Calculated properties

reaction of the HF2⁻ anion with Ge(OH)3–OGe(OH)3 (model compound for GeO2) that cleaves the Ge–O linkage in water, 6 extra explicit H2O, [etchant] = 1 M, associative pathway / LC-ωPBE-D3(BJ)/SMD//B3LYP-D4 (remark: this method missed its lab check) / ΔGRC relative to isolated reactants (T = 25 °C): 9.5 kJ mol⁻¹ / Gibbs energy of activation Δ‡G for TS1 measured from the isolated reactants (formation of the Ge-F bond, 25 °C): 19.7 kJ mol⁻¹ / G_rel of the 1st intermediate (adduct, T = 25 °C, referenced to separated reactants): 6.0 kJ mol⁻¹ / Gibbs free energy of the second transition state (H transfer) relative to the separated reactants at 25 °C: 17.4 kJ mol⁻¹ / Gibbs free energy change from the separated reactants to the second intermediate, an adduct, at 25 °C: 18.3 kJ mol⁻¹ / relative Gibbs energy of the post-reaction complex (25 °C, separated reactants as zero): -14.8 kJ mol⁻¹